DFT results

At the PBEsol on r2SCAN+rVV10 geometries level, a Pca2_1 HfO2 (111) slab in vacuum (5 cation layers) (polar axis c, 1×2 cell, with 3 × (OH⁻ added on the positive face and H⁺ added on the negative face) per 90 Å² cell) (remark: not checked against measurements; sensitive to the arrangement of H) shows an E_vac(P+ face) − E_vac(P− face) of 0.91 eV. At the PBEsol on r2SCAN+rVV10 geometries level, a Pca2_1 ZrO2 (001) slab in vacuum (6 cation layers) (polar axis c, with 1 H2O taken up on each face per 27 Å² cell, faces named by its polarization as cut) (remark: not checked against measurements; the film left that phase as it relaxed, and what it became depends on the search; sensitive to the arrangement of H) shows an E_vac(P+ face) − E_vac(P− face) of -0.42 eV.